Compound & Case & Method & Effective coordination number of Hf & Mean bond length of Hf [Å] & Effective coordination number of O & Mean bond length of O [Å] \\
\hline
Pbcn-phase HfO$_2$ & film constrained in plane to the (101) net of the polar phase, biaxially strained by +1%, in its own energetically favored orientation & r²SCAN+rVV10 & 5.8 & 2.091 & 2.9 & 2.092 \\